Computed values

Calculations on GaAlPSb [Cc, monoclinic] with MS2 (remark: doubtful: it includes the strain energy of another functional's geometry) yield an energy of mixing ΔE$_{mix}$ (reference states: Al$_2$PSb and Ga$_2$PSb, both in space group I$\bar{4}$2d) of 2.196 meV/atom.